A copper interstitial defect (Cu_{i}) in silicon carbodiimide nitride (space group Aea2) was studied in DD-RSH-CAM, where its distance from the Cu atom to its nearest neighbour, N (charge +2) equals 2.04 Å, its distance from the Cu atom to its nearest neighbour, N (charge +1) equals 2.18 Å, its distance from the Cu atom to its nearest neighbour, C (charge 0) equals 2.11 Å, its distance from the Cu atom to its nearest neighbour, C (charge -1) equals 1.81 Å, its distance from the Cu atom to its nearest neighbour, N (charge -2) equals 1.93 Å and its distance from the Cu atom to its nearest neighbour, C (charge -3) equals 1.90 Å.